Computed values

[HSE] CaMg2ZnF8 (Cmmm): computed band gap = 8.17 eV
[r2SCAN+rVV10] Cs2NdTbS4 (P-3m1): electron mass (in the ab plane) = 0.49 m_e, electron mass (along c) = 0.73 m_e
[r2SCAN with spin–orbit coupling] TlSrMnBr5 (C2/c): magnetic anisotropy constant = 0.041 MJ/m³, magnetic anisotropy energy = 0.073 meV per magnetic atom
[r²SCAN] SrLaMgTaO6 (F-43m): electrons per atom (filled shells, O 2p) = 5.1, band centre from the valence band top (filled shells, O 2p) = -2.03 eV
[r²SCAN] Am6HfO12 (R-3): electrons per atom (filled shells, O 2p) = 4.7, band centre from the Fermi level (filled shells, O 2p) = -3.94 eV
[r²SCAN] Sr2PdAu3 (Pmm2): wavelength (dip in reflectance) = 460 nm, reflectance (dip in reflectance) = 37 %
[r²SCAN] Zr6PdP2 (P-62m): permittivity at 633 nm (ε1) = -0.06, permittivity at 633 nm (ε2) = 22
[r2SCAN+U] K4VF6 (R-3c): largest spin moment within a sphere = 2.27 μB, mean spin splitting in the top 1 eV of filled states = 0.000 eV, mean spin splitting in the bottom 1 eV of empty states = 0.002 eV
[r²SCAN] Hf6MnZn5 (Immm): mean Bader basin volume (Hf) = 16.0 Å³, mean Bader basin volume (Mn) = 19.3 Å³, mean Bader basin volume (Zn) = 18.5 Å³
[HSE] C13H10BrF3N2O2 (P-1): computed band gap = 3.50 eV
[r²SCAN] HfZrFe2 (P4/mmm): unscreened plasma energy of free electrons = 3.88 eV, least unscreened plasma energy over polarisations = 3.32 eV, lowest plasmon = 11.90 eV, sunlight absorbed by an opaque piece = 44 %, daylight through a 10 nm film = 21 %, width of hyperbolic range = 0.00 eV
[r²SCAN] Li2O2 (Immm): distance to the next valence band = 0.15 eV